Computed values

| formula | system | method | remark | trap depth Ec − Et (−1/−2) [eV] | trap level Et − Ev (−1/−2) [eV] |
|---|---|---|---|---|---|
| O interstitial in amorphous InGaZnO4 (cooling rate 3 K/ps) | at a site where it rests at charge 0 as a peroxide ion, with O bonded to Ga at 2.04 Å, Zn at 2.13 Å, In at 2.27 Å, and O bonded to In at 2.16 Å, In at 2.20 Å | r2SCAN | a learned potential made the glass; not checked against measurements, and a related check on crystals missed; a single hole may be bound too weakly; one site in one model | 0.85 | 0.50 |